r²SCAN gives NiGa2Al (Cmcm) (remark: doubtful: it includes the strain energy of another functional's geometry) a formation energy from the elements of -0.27 eV atom⁻¹.
evGW@r2SCAN gives Mg3Sn2ZnO6 (Pm) a calculated max. energy gap near E_F of 3.416 eV and a calculated occupied-unoccupied gap of 3.416 eV.
HSE06 gives the Cl6Cs2HgPd (100) surface (I4/mmm, tetragonal) (film 7.4 angstroms in thickness) a calculated min. direct gap of 3.374 eV.
MACE-MPA-0 (machine-learned potential) predicts that a neutral Se vacancy (site 2 of 3) in Cd4Hg3Se3Te4 (Cm) (42-atom cell, from the pure elements) has an E_form of 1.75 eV.
LDA+U+SOC predicts that the (11-20) surface of AuCoO2 (R-3m) (4.3 Å film) has a calculated energy gap of 0.00 eV.
vdW-DF-cx predicts that the wolframite-type scandium tantalate (110) surface (P2/c, monoclinic) (film 11.0 angstroms in thickness) (remark: doubtful: it includes the strain energy of another functional's geometry) has a surface energy of 1.70 J m-2.
r²SCAN gives a V_{S}^{0} center (site 3 of 3) in S5TeZn6 (C2, monoclinic) (36 atoms per supercell, pure elements as reference) an E_form of 3.68 eV.
HSE06 gives an As_{S} center (site 1 of 2) in Cu2Ga2S3Te (C2, monoclinic) (substitution level 1/12) (remark: doubtful) a calculated max. energy gap near E_F of 0.834 eV and a total spin moment m_s of the cell of 1 μ_B.
SevenNet-0 (machine-learned potential) gives the Pd5Rh (101) surface (P4/mmm, tetragonal) (film 10.6 angstroms in thickness) a surface energy of 1.43 J m-2.
PBEsol gives a Zn_{Cu} center in CuLaO3 (Imma, orthorhombic) (substitution level 1/8) a substitution energy E_sub of -1.05 eV.
HSE06 gives a Re_{Ni} center in L12 GeNi3 (substitution level 1/24) a substitution energy E_sub of 1.80 eV.
PBEsol predicts that Al4AsGaP2Sb2 (C2, monoclinic) has a formation energy from the elements of -0.28 eV atom⁻¹.
LDA predicts that a Cl_{Se} center (site 2 of 2) in Na2PdSe2 (Cmc2_1, orthorhombic) (x_Cl = 8.33%) (remark: doubtful: the moment doesn't fit the electron count, so bands are partly filled on this k-mesh) has a total spin moment m_s of the cell of 0.664 μ_B and a maximum site-projected spin moment of 0.135 μ_B.
SevenNet-0 (machine-learned potential) predicts that Ag4Zr (Immm, orthorhombic) has an atomic volume of 19.1 A^3/atom.
r²SCAN gives Hf3O7Pb (P2_1/m, monoclinic) an electron band mass of 0.88 m0.
r²SCAN predicts that a K_{Cs} center in Cs2Po2Zn (C2/c, monoclinic) (substitution level 1/12) has a calculated max. energy gap near E_F of 1.797 eV and a calculated occupied-unoccupied gap of 1.797 eV.